Calculated properties

## interface between Pt3In and InGaAs2 (001)
r2SCAN results
interface energy E_int: 0.49 J/m^2

## interface between AuZn and InGaP2 (001)
r2SCAN results
interface energy E_int: 0.65 J/m^2

## interface between ScPt and AlN (0001)
r2SCAN results
interface energy E_int: 1.79 J/m^2

## interface between InP3 and Si (110)
r2SCAN results
interface energy E_int: 0.60 J/m^2

## interface between MoSi2 and Si (110), with interfacial In
r2SCAN results
interface energy E_int: 1.74 J/m^2

## interface between ZrB12 and Si (111)
r2SCAN results
interface energy E_int: 1.35 J/m^2

## TaGe2 on diamond(110)
r2SCAN results
interface energy E_int: 3.51 J/m^2

## interface between MoB and Si (111)
r2SCAN results
interface energy E_int: 1.62 J/m^2